Computed values

* fcc Ir in Fm-3m, (211) surface: r2SCAN work function 5.29 eV [lab value: Ir (Fm-3m): work function 5.3 eV (polycrystal, Richardson value with fitted prefactor, thermionic emission)]